Compound & Space group & System & Theory & Disordering temperature from a cluster expansion fitted to a machine-learning potential [K] & Cluster-expansion antisite content at 1000 K based on a machine-learning force field [%] & Chemical ordering energy from a cluster expansion fitted to a machine-learning potential [meV/atom] \\
\hline
Li5AgHg3Sb4 & P-43m, #215 & pair: Ag Hg & PET-MAD, in a cluster expansion on structures that the potential relaxed and DFT didn't & 860 & 37 & 13 \\